{"compound": "monoclinic As2Te3", "space_group": "C2/m, monoclinic", "system": "ultrathin sheet, number of layers: 2", "method": "PBE+D3(BJ)", "EA [eV]": 4.17}
{"compound": "(110)-oriented tetragonal RuNiAgAl2 surface", "space_group": "I4mm, tetragonal", "system": "film thickness 6.3 Å", "method": "PBE", "D(E) averaged from about 0.2 eV below to about 0.2 eV above EF [states/eV per atom]": 0.532}
{"compound": "orthorhombic Fe2CoNi", "space_group": "Cmcm, orthorhombic", "method": "PBEsol", "magnetic moment per atom [μB/atom]": 1.96}
{"compound": "BiInSTe2", "space_group": "Cm", "method": "SevenNet-l3i5+D3(BJ) (machine-learned potential)", "atomic volume [Å3/atom]": 28.5}